First-principles data

Crystal  Functional  Remark  Result
P for Ge in the film (site 6, with 5 Ti, 1 Ge and 1 Si as neighbours) at a contact of amorphous Ti0.50(Si,Ge)0.50 on Si0.5Ge0.5, wide sample 4  r2SCAN (VASP, relaxed, k points: 3)  -  energy of segregation from the bulk -1.15 eV; ΔΦ_Bn 0.007 eV; dopant-induced volume change -0.226 Å³
S hopping along Si⁴⁺-N(for O)-Si⁴⁺ in amorphous SiO2, model B (across 1: Si-O-Si 114°) at -2.1% strain  HSE06 (VASP, on relaxed structures, cutoff ev: 600, fock grid: Normal, force limit: 0.02)  -  E_m 0.66 eV
insertion reaction of AlCl with the H₃Si-Cl bond  ωB97M-V (PySCF)  -  overall reaction energy -118.47 kJ/mol
Cu Σ17(530) GB with interstitial O at site 3  LDA (SIESTA, on a learned potential's structure, single-ζ)  -  specific grain boundary resistance 0.479 fΩ m²
a Σ3(111) grain boundary in W with Cl in hole 1  r2SCAN (our DFT code, on a learned potential's structure)  -  specific grain boundary resistance 1.736 fΩ m²
O hopping along Si⁰-Si¹⁺-O at a Si(110)/SiO2 interface, model G (entry 50: Si-Si 2.38 Å, Si-O-Si 150°) at +1.0% strain  HSE  -  form. energy w.r.t. the atom in c-Si -0.92 eV
oxygen on Mo(110), after 1 L of O2 at 450 K  r2SCAN (VASP)  -  differential O adsorption energy at the final coverage -4.44 eV; average adsorption energy E_ads per oxygen adatom -4.32 eV
oxygen on Co(0001), after 30 L of O2 at 200 K  the mean of r2SCAN and BEEF-vdW  a bulk oxide is more stable  differential O adsorption energy at the final coverage -1.45 eV; average adsorption energy E_ads per oxygen adatom -2.40 eV
substitutional As on Si site 8 (7 Ti and 1 Si neighbors) in the film of the amorphous Ti₀.₅₀Si₀.₅₀/Si contact (sample 1)  r2SCAN (VASP, relaxed, k points: 4)  -  energy of segregation from the bulk -1.16 eV; ΔΦ_Bn 0.017 eV; dopant-induced volume change 2.71 Å³
(20-23) grain boundary of ruthenium whose interstitial holes 1 and 3 are both filled by O  r2SCAN (our DFT code, on a learned potential's structure, mesh ang: 32)  -  GB segregation energy E_seg per defect -1.54 eV
Cl-decorated Σ3(111) GB in Rh (interstitial position 1)  r²SCAN  -  GB segregation energy E_seg per defect -2.00 eV; excess volume 2.45 Å
substitutional Se on Si site 1 of plane 1, with 4 Si nearest neighbors, in sample 1 of an amorphous Pt₀.₅₀Si₀.₅₀ contact to Si  a tunnelling model on HSE06 with spin–orbit coupling  -  log10(contact resistivity in ohm-cm²) -9.10
substitutional P on Si site 4 of plane 3, with 4 Si nearest neighbors, in sample 14 of an amorphous Ti₀.₅₀Si₀.₅₀ contact to Si  r2SCAN (VASP, unrelaxed, k points: 4)  -  energy of segregation from the bulk -0.61 eV; ΔΦ_Bn -0.252 eV
HF attack at the (HO)₂Si site of the fluorine-terminated Si₂O₂ ring  CCSD(T) (PySCF, basis: def2-TZVPD, threshold: 0.0001)  -  ΔE -1.785 eV
oxidative addition of the H₃CH₂Si–OH bond to SiH₂  CCSD(T) at the basis limit  -  binding energy E_b of the complex 64.72 kJ/mol; insertion TS energy relative to isolated reactants -22.33 kJ/mol; overall reaction energy -203.80 kJ/mol
C in a void of the film (site 1, with 3 Ti as neighbours) at a contact of amorphous Ti0.62Si0.38 on Si, sample 2  r²SCAN  -  dopant-induced volume change 7.61 Å³; residual energy E_res after removing the dopant 0.00041 eV; magnitude of the residual volume change after removing the dopant 0.079 Å³
O on Ta/Ir/Ta(110) (ε = -2%)  r2SCAN (VASP)  -  O adsorption energy at 1/4 ML coverage -5.26 eV; ΔE_ads(O, 1/4 → 1/2 ML) -4.94 eV; O adsorption energy (θ = 1/2 → 1 ML) -4.29 eV
Σ9(114) grain boundary in Cu with S at interstitial site 1 and C at the loose substitutional site  r2SCAN (our DFT code, on a learned potential's structure)  -  specific grain boundary resistance 0.798 fΩ m²
(11-24) grain boundary in Ru with C at interstitial site 3, in a 2-fold supercell  LDA (SIESTA, on a learned potential's structure, single-ζ)  -  specific grain boundary resistance 0.621 fΩ m²
(20-21) boundary between two Ru grains  LDA (CP2K, unrelaxed, basis: double-ζ polarised, mesh ang: 28, reach ang: 12, transmission mesh ang: 130)  -  specific grain boundary resistance 0.477 fΩ m²
Ga for Ge in plane 3 (site 5, with 2 Ge and 2 Si as neighbours) at a contact of amorphous Ti0.50(Si,Ge)0.50 on Si0.5Ge0.5, wide sample 7  a tunnelling model on HSE06 with spin–orbit coupling  -  log10(contact resistivity in ohm-cm²) -9.22
H₃Si–OCF₃ molecular system  CCSD(T) at the basis limit  -  dissociation energy of the Si–O bond 5.432 eV; reaction energy with an F atom -1.099 eV; reaction energy with a CF radical -2.351 eV
Σ5(210) boundary in Rh with co-segregated B (interstitial position 1) and Si (open substitutional position)  r²SCAN  -  GB segregation energy E_seg per defect -0.89 eV; excess volume 1.34 Å
oxygen adsorbed on a Sc bilayer on Zr(0001)  BEEF-vdW (Quantum ESPRESSO, free layers: 3, k points: 12, layers: 6)  -  O adsorption energy at 1/4 ML coverage -6.20 eV
O on Rh/Ir/Rh(111) (ε = -2%)  BEEF-vdW (VASP, free layers: 2, k points: 12, layers: 4)  -  O adsorption energy at 1/4 ML coverage -1.80 eV; ν(O–surface) at 1/4 ML coverage 480 cm^-1
S substituting for Si in atomic plane 4 of the interface between amorphous Ti₀.₃₃(Si,Ge)0.67 and Si₀.₅Ge₀.₅ (site 1, coordinated by 1 Ge and 3 Si, sample 4)  r2SCAN (VASP, relaxed, force limit: 0.01)  -  energy of segregation from the bulk -0.35 eV; ΔΦ_Bn -0.392 eV; dopant-induced volume change 7.77 Å³
a Σ19(331) grain boundary in Rh with S in hole 1 and N for its roomy atom  r2SCAN (our DFT code, on a learned potential's structure, grain ang: 18, mesh ang: 40, relaxed ang: 12)  -  GB segregation energy E_seg per defect -0.96 eV
substitutional B on Si site 1 (3 Hf and 2 Si neighbors) in the film of the amorphous Hf₀.₅₀Si₀.₅₀/Si contact (sample 3)  r2SCAN (VASP, unrelaxed, k points: 4, spin orbit: False)  -  energy of segregation from the bulk -0.53 eV; ΔΦ_Bn 0.042 eV
B for Si in plane 3 (site 2, with 4 Si as neighbours) at a contact of amorphous Ti0.50Si0.50 on Si, sample 22  HSE06 with spin–orbit coupling  -  energy of segregation from the bulk -0.63 eV; ΔΦ_Bn 0.646 eV
the reaction of HF with H2Si in an H-capped Si2O2 ring  CCSD(T) at the basis limit  -  energy barrier 0.405 eV; ΔE -1.700 eV
a Σ3 twist (110) grain boundary in Cu with C for its roomy atom  PET-MAD (a learned potential)  -  GB segregation energy E_seg per defect -0.28 eV; grain boundary excess energy 0.6 J/m2; excess volume 0.462 Å
F hopping along Si²⁺-O-Si³⁺ at a Si(110)/SiO2 interface, model C (across 11: Si-O-Si 135°) with charge -1  PET-MAD (a learned potential)  -  E_m 1.88 eV